According to EAM (force field), Mg5Zr4 (#139) (-1% biaxial strain in the (110) plane) has a volume of 22 Å³/atom.

According to DFT (PBEsol), LuZrFeGe2 (C2/m) has a volume of 17 Å³/atom.

At the r2SCAN meta-GGA level, Fe2Te (#12) (remark: doubtful) shows a volume of 18 Å³/atom.

At the DFT (PBEsol) level, Cu7Nb6 (#166) shows a volume of 14 Å³/atom.

According to r2SCAN meta-GGA, Cu4ScYZr6 (#107) has a volume of 20 Å³/atom.

At the SevenNet-l3i5 (machine-learned potential) level, Sc3SnO (Pm-3m) shows a volume of 17 Å³/atom.

At the SevenNet-0 (machine-learned potential) level, Mo3Ti5 (#123) (-0.75% uniaxial strain along [001]) shows a volume of 16 Å³/atom.

According to DFT (PBEsol), MnRh2TeO8 (P2/m) (remark: doubtful) has a volume of 10 Å³/atom.

At the MACE-MPA-0 (machine-learned potential) level, BCo4U (#191) shows a volume of 12 Å³/atom.

At the r2SCAN meta-GGA level, Al5Ni4Ti (#123) shows a volume of 13 Å³/atom.

According to PET-MAD-S 1.6 (machine-learned potential), Ir6CdAl5 (Cmmm) has a volume of 14 Å³/atom.

At the r2SCAN meta-GGA level, Ta3Cr5 (Cmmm) shows a volume of 14 Å³/atom.